Simulation summary

SiO2 (P3121), +1.2% isotropic strain within the (0001) plane by LDA => E_strain 0.496 meV atom⁻¹, mean in-plane stress (negative in compression) 0.920 GPa